{"formula": "δ-NbH2", "xc": "r2SCAN", "per-atom electron population of the occupied Nb(4d) states": 4.4, "DOS-weighted average of E − EF over occupied Nb 4d states [eV]": -3.38, "per-atom electron population of the occupied H(1s) states": 1.0, "DOS-weighted average of E − EF over occupied H 1s states [eV]": -7.15}
{"formula": "trigonal Y2MgZn3", "sg": "P-3m1, No. 164", "xc": "r2SCAN", "magnesium electric field gradient (Vzz) [×10²¹ V/m²]": 0.30, "ηQ(Mg)": 0.00, "magnitude of CQ(Mg) [MHz]": 1.47, "highest pure quadrupole resonance frequency of magnesium [MHz]": 0.440}
{"formula": "tetragonal AgInSnSe4", "sg": "I-4, No. 82", "xc": "r2SCAN+rVV10", "electron eff. mass (ab plane) [m_0]": 0.14, "electron mass parallel to the c-axis [m_0]": 0.18}
{"formula": "monoclinic Zr2RhCu", "sg": "P2_1/m, No. 11", "xc": "r2SCAN", "Bader partial charge averaged over Zr sites [e]": 1.51, "Bader partial charge averaged over Rh sites [e]": -1.90, "Bader partial charge averaged over Cu sites [e]": -1.12}
{"formula": "orthorhombic ScNiSn", "sg": "Pnma, No. 62", "xc": "r2SCAN", "bulk modulus [GPa]": 109}
{"formula": "Ni3AgZn4", "sg": "R-3m", "xc": "r2SCAN", "ρλ along the worst axis [×10⁻¹⁶ Ω m²]": 8.63}
{"formula": "orthorhombic Y2O2Te", "sg": "Fddd, No. 70", "xc": "r2SCAN", "single-crystal elastic constant C11 [GPa]": 138, "single-crystal elastic constant C12 [GPa]": 79.5, "single-crystal elastic constant C13 [GPa]": 90.3, "single-crystal elastic constant C22 [GPa]": 202, "single-crystal elastic constant C23 [GPa]": 65.3, "single-crystal elastic constant C33 [GPa]": 180}
{"formula": "Pd2AuGa4", "sg": "C2/m", "xc": "r2SCAN", "R at λ = 450 nm [%]": 59, "R at λ = 550 nm [%]": 59, "R at λ = 633 nm [%]": 64, "R at λ = 650 nm [%]": 64}
{"formula": "Hf3Co8Ni", "sg": "R3m", "xc": "r2SCAN", "ρλ along the worst axis [×10⁻¹⁶ Ω m²]": 22.8, "spin polarization of the current [%]": 71}
{"formula": "Ho2Cr2C3", "sg": "C2/m", "xc": "r2SCAN", "remark": "metallic, and in good metals electrons carry most of the heat", "ratio of bulk to shear moduli (K/G)": 1.99, "longitudinal acoustic velocity [km/s]": 5.63, "shear wave velocity [km/s]": 3.09, "vm [km/s]": 3.44, "Debye temperature [K]": 433, "minimum lattice contribution to the thermal conductivity [W/m-K]": 1.2}
{"formula": "orthorhombic TaW2Mo", "sg": "Pmmm, No. 47", "xc": "r2SCAN", "spectral width of the indefinite-permittivity range [eV]": 0.00, "mean interband ε″ (800–2500 nm)": 32}
{"formula": "tetragonal Ti5NiRu4", "sg": "P4/mmm, No. 123", "xc": "r2SCAN", "Bader partial charge averaged over Ti sites [e]": 1.42, "Bader partial charge averaged over Ni sites [e]": -1.22, "Bader partial charge averaged over Ru sites [e]": -1.47}